Simulation summary

[DFT-HSE06] K2SrNi2S4 (C2/m) (remark: doubtful): calculated bandgap = 0.6 eV